First-principles data

We ran DFT (PBEsol) on a 2-atom Ta cluster on TiN(111), with a full layer of NH in the places of the next N (lowest form found, including any reaction with the surface) (remark: the same calculation in r2SCAN+rVV10 missed its lab check; it reacts with the surface, and a lower structure may well be missing; an idealized termination) and found that its average adatom–adatom binding energy per atom of the cluster, isolated-adatom reference (positive = attractive) is -0.29 eV, its formation energy per atom relative to the bulk metal is 0.41 eV and its average binding energy per atom of the supported cluster, free-atom reference (positive = bound) is 8.52 eV.